Computed values

amorphous In-Ga-Zn oxide (In:Ga:Zn = 2:1:2), In atom (bonded to 6 O; 2.73 Å from the defect) at interstitial H (charge +1; as a hydroxyl; nearest metals In at 2.6 Å, Zn at 2.7 Å, In at 2.7 Å, In at 2.7 Å and In at 2.8 Å) by DFT-r2SCAN (remark: such values missed their lab check, which had only other elements; a learned potential made the glass) → ¹¹⁵In NMR quadrupolar coupling parameter C_Q -139 MHz, asymmetry parameter of the nuclear quadrupole interaction 0.86
a-InGaZnO (In:Ga:Zn = 3:1:2), In atom (bonded to 5 O; 2.65 Å from the defect) at an O vacancy (charge +2; the missing O was bonded to 3 In and 1 Zn; nearest metals Zn at 1.9 Å, In at 1.9 Å, In at 2.6 Å, In at 2.9 Å and In at 3.0 Å) by HSE06 on r2SCAN geometries (remark: such values missed their lab check, which had only other elements; a learned potential made the glass) → ¹¹⁵In NMR quadrupolar coupling parameter C_Q 391 MHz
underdense amorphous InGaZnO4 of density 5.53 g/cm³, In atom (bonded to 5 O; to 6 O without the defect; 2.50 Å from the defect) at an O vacancy (charge 0; the missing O was bonded to 2 In, 1 Ga and 1 Zn; nearest metals Ga at 1.4 Å, Zn at 1.6 Å, In at 2.5 Å, In at 2.9 Å and Ga at 3.1 Å) by DFT-r2SCAN (remark: such values missed their lab check, which had only other elements; a learned potential made the glass) → ¹¹⁵In NMR quadrupolar coupling parameter C_Q 155 MHz, asymmetry parameter of the nuclear quadrupole interaction 0.39
amorphous In-Zn-O with In:Zn = 1:3, In atom (bonded to 6 O; 3.61 Å from the defect) at an O vacancy holding one H (charge -1; as H on metal; the missing O was bonded to 1 In and 3 Zn; nearest metals Zn at 1.5 Å, Zn at 1.7 Å, Zn at 1.8 Å, Zn at 2.6 Å and Zn at 2.9 Å) by HSE06 on r2SCAN geometries (remark: such values missed their lab check, which had only other elements; a learned potential made the glass; metals trap two of the electrons, and in HSE06 such forms are almost never as stable as charge +1) → ¹¹⁵In NMR quadrupolar coupling parameter C_Q 149 MHz
a-InGaZnO (In:Ga:Zn = 5:1:6), In atom (bonded to 4 O; 3.42 Å from the defect) at interstitial H (charge -1; as H on metal; nearest metals Zn at 1.9 Å, In at 2.0 Å, In at 2.2 Å, Zn at 3.2 Å and Ga at 3.3 Å) by LAK on r2SCAN geometries (remark: such values missed their lab check, which had only other elements; a learned potential made the glass; usually not the lowest form at this charge) → ¹¹⁵In NMR quadrupolar coupling parameter C_Q 149 MHz
a-InGaZnO (In:Ga:Zn = 1:4:1), In atom (bonded to 6 O at 2.10 to 2.34 Å), quenched sample no. 1, free of defects by DFT-r2SCAN (remark: such values missed their lab check, which had only other elements; a learned potential made the glass) → ¹¹⁵In NMR quadrupolar coupling parameter C_Q -197 MHz, asymmetry parameter of the nuclear quadrupole interaction 0.53
amorphous In-Ga oxide (In:Ga = 3:1), In atom (neighbours O at 2.05, 2.06, 2.28, 2.34 and 2.55 Å; H at 1.88 Å; nearest metal In at 3.19 Å; 1.8 Å from the defect) at an O vacancy holding two H (charge +2; as one H on metal and a hydroxyl; the missing O was bonded to 3 In; nearest metals In at 1.8 Å, In at 2.2 Å, In at 2.3 Å, In at 3.7 Å and In at 3.7 Å) by DFT-r2SCAN (remark: such values missed their lab check, which had only other elements; a learned potential made the glass) → ¹¹⁵In NMR quadrupolar coupling parameter C_Q -313 MHz, asymmetry parameter of the nuclear quadrupole interaction 0.84
amorphous In-Ga-O with In:Ga = 1:1, In atom (bonded to 6 O at 2.09 to 2.34 Å), quenched sample no. 3, free of defects by HSE06 on r2SCAN geometries (remark: such values missed their lab check, which had only other elements; a learned potential made the glass) → ¹¹⁵In NMR quadrupolar coupling parameter C_Q -209 MHz
amorphous In-Ga-Zn oxide (In:Ga:Zn = 2:1:1), In atom (bonded to 5 O; to 6 O without the defect; 2.70 Å from the defect) at an O vacancy (charge +2; the missing O was bonded to 2 In and 1 Ga; nearest metals In at 2.3 Å, Ga at 2.4 Å, In at 2.4 Å, In at 2.7 Å and Ga at 3.5 Å) by HSE06 on r2SCAN geometries (remark: such values missed their lab check, which had only other elements; a learned potential made the glass; includes a lasting rearrangement of the glass) → ¹¹⁵In NMR quadrupolar coupling parameter C_Q 205 MHz
In2O3 with an amorphous structure, In atom (with a share of the trapped electrons; neighbours O at 2.24, 2.24, 2.26, 2.32 and 2.41 Å; nearest metal In at 3.04 Å; 1.75 Å from the defect) at an O vacancy (charge 0; the missing O was bonded to 3 In; nearest metals In at 1.5 Å, In at 1.8 Å, In at 3.0 Å, In at 3.6 Å and In at 3.7 Å) by DFT-r2SCAN (remark: such values missed their lab check, which had only other elements; a learned potential made the glass) → ¹¹⁵In NMR quadrupolar coupling parameter C_Q 189 MHz, asymmetry parameter of the nuclear quadrupole interaction 0.64
a-InGaZnO (In:Ga:Zn = 10:1:1), In atom (with a share of the trapped electrons; neighbours O at 2.15, 2.17, 2.24 and 2.28 Å; nearest metal In at 3.05 Å; 2.03 Å from the defect) at an O vacancy (charge 0; the missing O was bonded to 4 In; nearest metals In at 2.0 Å, In at 2.0 Å, In at 2.5 Å, In at 3.0 Å and Zn at 3.4 Å) by LAK on r2SCAN geometries (remark: such values missed their lab check, which had only other elements; a learned potential made the glass; it may ionize in a larger cell) → ¹¹⁵In NMR quadrupolar coupling parameter C_Q -165 MHz, asymmetry parameter of the nuclear quadrupole interaction 0.47
amorphous In-Zn oxide (In:Zn = 1:5), In atom (with a share of the trapped electrons; neighbours O at 2.09, 2.18, 2.24 and 2.38 Å; nearest metal In at 2.80 Å; 2.05 Å from the defect) at an O vacancy holding one H (charge -1; as H on metal; the missing O was bonded to 3 In; nearest metals In at 2.1 Å, In at 2.1 Å, In at 2.3 Å, In at 3.5 Å and Zn at 3.5 Å) by HSE06 on r2SCAN geometries (remark: such values missed their lab check, which had only other elements; a learned potential made the glass; it may ionize in a larger cell; metals trap two of the electrons, and in HSE06 such forms are almost never as stable as charge +1) → ¹¹⁵In NMR quadrupolar coupling parameter C_Q 405 MHz, asymmetry parameter of the nuclear quadrupole interaction 0.62